Simulation summary

## monoclinic gallium vanadium oxide Ga4VO8 (space group #12)
r2SCAN50 results
theoretical HOMO-LUMO gap: 7.577 eV
largest single-site spin moment (m_max): 0.886 Bohr magnetons

## monoclinic Ge2 Hf1 O8 Si1 (space group #12), neutral germanium-site vacancy (V_Ge), simulation box of 24 atoms
DD-RSH-CAM results
theoretical HOMO-LUMO gap: 4.361 eV
net μ_spin per cell: 4 Bohr magnetons
largest single-site spin moment (m_max): 0.837 Bohr magnetons

## rhombohedral lead tin sulfide PbSnS2 (space group #166), gallium substituting for tin (Ga_Sn), substituted fraction x = 1/8
DFT-HSE06 results
theoretical HOMO-LUMO gap: 0.000 eV

## monoclinic indium gallium aluminum phosphide InGaAl3P5 (space group #8), neutral indium self-interstitial (In_i), simulation box of 30 atoms
DFT-PBEsol results
theoretical HOMO-LUMO gap: 0.000 eV

## orthorhombic Al1 Ga3 P2 Sb2 (space group #25), mercury substituting for gallium (Hg_Ga) (site 2 of 3), Hg doping level: 16.7%
DFT-HSE06 results
theoretical HOMO-LUMO gap: 0.000 eV

## monoclinic In8 P5 Sb3 (space group #6), tellurium substituting for antimony (Te_Sb) (site 1 of 3), substituted fraction x = 1/6
r2SCAN+D3(BJ) results
theoretical HOMO-LUMO gap: 0.000 eV

## chalcopyrite cadmium germanium arsenide, ruthenium substituting for cadmium (Ru_Cd), substituted fraction x = 1/10
WC results
theoretical HOMO-LUMO gap: 0.000 eV

## rhombohedral silver indium diselenide (AgInSe2) (space group #166), strontium substituting for indium (Sr_In), substituted fraction x = 1/7
DFT (LDA) results
theoretical HOMO-LUMO gap: 0.000 eV

## Cd2Zn2SSe3 (space group P3m1), As substituting for Se (next to 4 Zn), 1 in 12
DFT (LDA) results
theoretical HOMO-LUMO gap: 0.000 eV

## hexagonal Mo1 S2 Te2 W1 (space group #187), neutral tungsten-site vacancy (V_W), simulation box of 24 atoms
rev-vdW-DF2 results
remark: doubtful: the moment doesn't fit the electron count, so bands are partly filled on this k-mesh
theoretical HOMO-LUMO gap: 0.000 eV

## rhombohedral B2 Hg1 O6 Sn1 (space group #148), neutral boron-site vacancy (V_B), simulation box of 40 atoms
DFT-HSE06 results
theoretical HOMO-LUMO gap: 1.998 eV
net μ_spin per cell: 3 Bohr magnetons
largest single-site spin moment (m_max): 0.866 Bohr magnetons

## A15 V3As (space group Pm-3n)
DFT (LDA) results
theoretical HOMO-LUMO gap: 0.000 eV